Crystal	Space group	Case	Theory	Remark	Result
tetragonal CaZn$_{2}$GaAl	No. 119	-	HSE06	-	density of states within about 0.2 eV of the Fermi level 0.294 states/eV per atom
VMn2Al5	I4/mmm	-	PBEsol	-	net moment 0.5 μB/atom
tetragonal Zr$_{4}$Zn$_{3}$Al	No. 123	(110) surface plane, 10.8 Å slab	optPBE-vdW	doubtful: it includes the strain energy of another functional's geometry	surface energy 1.7 J/m2
rhombohedral Ti$_{3}$S$_{2}$SeTe$_{3}$	No. 146	-	MS-B86bl	doubtful: it includes the strain energy of another functional's geometry	energy of formation -1.0 eV/atom